W2Ta3 in I4/mmm
functional: HSE
average DOS within approximately ±0.2 eV of the Fermi level: 0.751 states/eV per atom
Hill-averaged shear modulus GH: 47.24 GPa
Hill Young's modulus EH: 133.1 GPa
C11: 345.8 GPa
C12: 171.9 GPa
C13: 202.1 GPa
lab value: Ta0.6W0.4 (alloy, Im-3m): Young's modulus 290 GPa (polycrystal, powder metallurgy, read from smoothed curve)

Ir2LaAsSi in I4mm
functional: HSE
calculated bandgap energy: 0.00 eV

Zn3La2Si in Fmmm
functional: HISS
calculated bandgap energy: 0.00 eV

C16H22O8 in P-1, at 1 GPa
functional: PET-OMat-S+D3(BJ) (machine-learned potential)
lowest zone-center optical phonon frequency (negative if imaginary): -25.66 cm⁻¹

HfZrSr2O6 in P2_1/c
functional: r2SCAN+rVV10
remark: doubtful: it includes the strain energy of another functional's geometry
formation energy: -3.76 eV atom⁻¹

Mo2HfN2 in Immm
functional: GGA-PBEsol
average DOS within approximately ±0.2 eV of the Fermi level: 0.469 states/eV per atom

Cu4Mg4CaSr in P-1
functional: HSE12s
cell volume per atom: 23.0 Å^3/atom

ZrAu3NaSe2S2 in Cmm2
functional: HSE
optical reflectivity at a wavelength of 589 nm: 22.40 %
real part of the complex refractive index at 589 nm: 2.783
extinction coefficient κ (λ = 589 nm): 0.187
real part of the complex refractive index at 193 nm: 1.815
extinction coefficient κ (λ = 193 nm): 1.257

InAl5Sb6 in Pm, +1% biaxial strain in the (001) plane
functional: GGA-PBEsol
longest Sb–X distance (X = first-shell neighbor): 2.808 Å
strain perpendicular to the (001) plane: -0.575 %

GaBPAs in R3m, +1.2% biaxial strain in the (0001) plane
functional: HSE
lowest zone-center optical phonon frequency (negative if imaginary): 107.4 cm⁻¹

PtPd3Ni4 in I4/mmm
functional: GGA-PBEsol
average DOS within approximately ±0.2 eV of the Fermi level: 1.556 states/eV per atom
spin polarization P close to the Fermi level: -68.33 %

Nb5Ta4 in I4/mmm
functional: HSE
calculated bandgap energy: 0.00 eV